Calculated properties

Compound, Space group, Case, Theory, Remark, Isotropic ¹⁴N hyperfine coupling a [MHz], Axial ¹⁴N hyperfine coupling b (A∥ = a + 2b) [MHz], Quadrupole coupling eQVzz/h of ¹⁴N [MHz], Net spin on the atom (in its Voronoi cell) [electrons]
β-silicon nitride, P63/m, "platinum in an interstitial position, charge -1, spin 1/2, about C3h symmetry, nucleus: N with 3 Si at 1.73 to 1.74 Å, 5.42 Å from the atom with the most spin, mean of 6 alike", PBEsol on HSE06 geometries, this charge is never the stable one, 1.24, 0.13, -2.25, 0.003